DFT results

B3LYP-D4/C-PCM run on first transition state in InSb hydrolysis in liquid water, modeled as In-Sb bond breaking in the In(OH)₂(H₂O)-SbH₂ cluster, 3 further explicit waters, in pure water, hydrolysis; at this point: 2 H transfers finished: In(central)–Sb(leaving) bond length = 2.787 Å, imaginary frequency magnitude = 778 cm⁻¹